Computed values

compound & system & method & remark & change in initial-state Zn 2p binding energy caused by the defect at one atom 2.8 Å from its centre [eV] & change in initial-state Hf 4f binding energy caused by the defect at one atom 3.2 Å from its centre [eV] & initial-state O 1s core-level shift (CLS) in binding energy due to the defect for a single atom at 3.3 Å from its centre (3rd highest in value of 3 inequivalent sites there) [eV] & initial-state contribution to the defect-induced O 1s binding-energy shift ΔE$_{B}$ of an individual atom 3.3 Å from the defect center (algebraically 2nd highest of 3 distinct shifts at that distance) [eV] & defect-induced O 1s XPS binding energy shift in the initial-state approximation for the one atom of the highest-valued of 3 types located 3.3 Å from the center of the defect [eV] & change in initial-state Hf 4f binding energy caused by the defect at one atom 3.4 Å from its centre [eV] \\
\hline
amorphous HfO$_{2}$ on an amorphous InGa$_{3}$Zn$_{2}$O$_{8}$ substrate & O vacancy with added N (charge +5; 0.3 Å into the amorphous HfO2 from the interface; nearest its centre are N at 0.0 Å, O at 1.2 Å and O at 1.3 Å) in a stack & PBEsol on HSE06 geometries & atoms' shifts narrowly missed their lab check; one small model of the interface; includes a wider rearrangement of the stack; atoms move off their sites & 1.11 & 0.69 & 0.42 & 0.59 & 0.74 & 0.59 \\